Computed values

Calculations on Mg_Si in zircon-type O4SiZr with r²SCAN (remark: this charge state isn't settled) yield a local magnetic moment on the Mg atom in charge state +1, within its PAW sphere of 0.00 Bohr magnetons.